Computed values

Q: What does r2SCAN give for TiMnFePt (F$\bar{4}$3m, #216) (+2.25% equibiaxial strain in (001), other strain components zero) (remark: doubtful)?
A: The average of the two in-plane principal stresses (tension taken as positive) is 6.289 GPa.

Q: What does PET-OMat-S (machine-learned potential) give for InAl$_4$NSb$_4$ (I$\bar{4}$, #82) (at p = 1 GPa)?
A: The Voigt–Reuss–Hill shear modulus is 29.02 GPa, the VRH Young's modulus is 75.72 GPa, the elastic constant C$_{11}$ is 96.86 GPa, the elastic constant C$_{12}$ is 44.97 GPa, the elastic constant C$_{13}$ is 50.50 GPa and the elastic constant C$_{33}$ is 96.03 GPa.

Task: estimate the optB88-vdW result for RhCu$_5$ (R32, #155).
Answer: mean density of states in a window of roughly ±0.2 eV centred on E$_F$ 0.443 states/eV per atom

Q: What does r2SCAN give for Fe7Pt (I4/mmm)?
A: The longitudinal sound velocity v$_l$ (polycrystalline) is 5.508 km/s, the v$_t$ (polycrystal) is 2.831 km/s and the Debye temperature Θ$_D$ from the average sound velocity is 408.7 K.